rhombohedral Sr2LaRuO6 (R-3, No. 148) by DFT-r2SCAN -> formation enthalpy -2.67 eV/atom
tetragonal NaZn2In2 (I4/mmm, No. 139) by PET-OMat-S (machine-learned potential) -> mean atomic volume 23.4 Å^3/atom
Na2MgZnAs2 (P-4m2), -2% biaxial strain in the (001) plane by DFT-PBEsol -> strain energy 5.812 meV per atom, direction-averaged in-plane stress σip (positive for tension) -2.026 GPa
LaCuOSe (P4/nmm), +2% uniaxial strain along [100], other dimensions held by DFT-PBEsol -> static dielectric constant κ 21.8
orthorhombic TiHf2Si6 (C222, No. 21) by SCAN (remark: doubtful: it includes the strain energy of another functional's geometry) -> formation enthalpy -0.45 eV/atom
orthorhombic TiMo (Cmmm, No. 65), +1.2% shear deformation between [100] and [010] by EAM (force field) (remark: doubtful: it relaxed to a cell whose proportions differ from the given one's by over 8%; without LO-TO splitting) -> ω_max(Γ) 294 1/cm
trigonal Fe5CoTe6 (P-3m1, No. 164) by MACE-MPA-0 (machine-learned potential) (remark: without LO-TO splitting) -> ω_max(Γ) 205 1/cm
trigonal Zr2Pt3Se10 (P-3m1, No. 164) by PBE+D3(BJ) -> formation enthalpy -0.76 eV/atom